First-principles data

compound, space group, method, ρ × λ (worst axis) [×10⁻¹⁶ Ω m²]
YZnGa2, Cmcm, DFT (r2SCAN), 18.9